Simulation summary

a single Ga adatom on monolayer 1T-ZrS2; transition-state theory on HSE06//r2SCAN+rVV10 with r2SCAN+rVV10's prefactor (remark: the same calculation in r2SCAN+rVV10 missed its lab check on barriers; the program warned about an electronic state; may depend on the cell and k-mesh; only a scale, as the barrier is under 3 kT); single-path hopping rate in the most favourable direction at 250 °C: 1e+11 s⁻¹; single-path hopping rate in the most favourable direction at 400 °C: 2e+11 s⁻¹
single W adatom on the Mo(110) surface alloy with 25 at.% Au in the outermost layer; transition-state theory on PBEsol with r2SCAN+rVV10's prefactor (remark: not checked against measurements; the adatom is metastable, as it's lower once it enters or rearranges the surface; the added element's arrangement is assumed); single-path hopping rate in the most favourable direction at 25 °C: 8.3e-14 s⁻¹; single-path hopping rate in the most favourable direction at 100 °C: 1.1e-08 s⁻¹; single-path hopping rate in the most favourable direction at 250 °C: 0.0073 s⁻¹; single-path hopping rate in the most favourable direction at 400 °C: 12 s⁻¹
single Al adatom on monolayer h-BN under 3% of biaxial tension; transition-state theory on rev-vdW-DF2 with r2SCAN+rVV10's prefactor (remark: the same calculation in r2SCAN+rVV10 missed its lab check on barriers; only a scale, as the barrier is under 3 kT); single-path hopping rate in the most favourable direction at 25 °C: 3.9e+11 s⁻¹; single-path hopping rate in the most favourable direction at 100 °C: 6.3e+11 s⁻¹; single-path hopping rate in the most favourable direction at 250 °C: 1.1e+12 s⁻¹; single-path hopping rate in the most favourable direction at 400 °C: 1.5e+12 s⁻¹
one adsorbed Fe atom on the bare (101̄0) surface of AlN; transition-state theory on rev-vdW-DF2 with r2SCAN+rVV10's prefactor (remark: the same calculation in r2SCAN+rVV10 missed its lab check on barriers); single-path hopping rate in the most favourable direction at 25 °C: 7.2e+08 s⁻¹; single-path hopping rate in the most favourable direction at 100 °C: 3.7e+09 s⁻¹; single-path hopping rate in the most favourable direction at 250 °C: 2.4e+10 s⁻¹; single-path hopping rate in the most favourable direction at 400 °C: 6.9e+10 s⁻¹
phosphorus adatom on tungsten (110); transition-state theory on r2SCAN+rVV10 (remark: this method missed its lab check on barriers); single-path hopping rate in the most favourable direction at 25 °C: 0.0010 s⁻¹; single-path hopping rate in the most favourable direction at 100 °C: 1.4 s⁻¹; single-path hopping rate in the most favourable direction at 250 °C: 5300 s⁻¹; single-path hopping rate in the most favourable direction at 400 °C: 510000 s⁻¹
a single Zn adatom on Rh(110); transition-state theory on RPBE with PBEsol's prefactor (remark: the same calculation in r2SCAN+rVV10 missed its lab check on barriers); single-path hopping rate in the most favourable direction at 25 °C: 3.1e+07 s⁻¹; single-path hopping rate in the most favourable direction at 100 °C: 2.9e+08 s⁻¹; single-path hopping rate in the most favourable direction at 250 °C: 3.8e+09 s⁻¹; single-path hopping rate in the most favourable direction at 400 °C: 1.6e+10 s⁻¹
isolated tungsten adatom on the (111) surface of gold subjected to 1.5% tensile biaxial strain; transition-state theory on RPBE with r2SCAN+rVV10's prefactor (remark: not checked against measurements; the adatom is metastable, as it's lower once it enters or rearranges the surface); single-path hopping rate in the most favourable direction at 25 °C: 4.3e+10 s⁻¹; single-path hopping rate in the most favourable direction at 100 °C: 9.6e+10 s⁻¹
a single Al adatom on Si(100)-(2×1), with one OH and one H on each dimer, and every OH on the same side of the row; transition-state theory on HSE06//r2SCAN+rVV10 with r2SCAN+rVV10's prefactor (remark: the same calculation in r2SCAN+rVV10 missed its lab check on barriers; the adatom is only metastable, as it can react with the surface; may depend on the cell and k-mesh); single-path hopping rate in the most favourable direction at 25 °C: 1600 s⁻¹; single-path hopping rate in the most favourable direction at 100 °C: 140000 s⁻¹; single-path hopping rate in the most favourable direction at 250 °C: 2.3e+07 s⁻¹; single-path hopping rate in the most favourable direction at 400 °C: 4e+08 s⁻¹